Computed values

Formula & Case & Method & Remark & Zirconium-91 principal hyperfine coupling (smallest in magnitude) [MHz] & ⁹¹Zr hyperfine interaction tensor eigenvalue of second-largest magnitude [MHz] & A(⁹¹Zr) principal value (largest in magnitude) [MHz] \\
\hline
monoclinic zirconium oxide & C$_{\mathrm{O}}$–Hf$_{\mathrm{Zr}}$ complex, charge -1, spin 1/2, on the O site with 4 Zr at a mean 2.21 Å, about C1 symmetry, nucleus: Zr with 6 O at 2.06 to 2.33 Å and 1 C at 2.19 Å, 2.19 Å from the atom with the most spin & HSE06 & this charge is never the stable one; the isotropic part is numerically unsure by about 3 MHz; the isotropic part lacks core polarization & -27.6 & -30.4 & -50.6 \\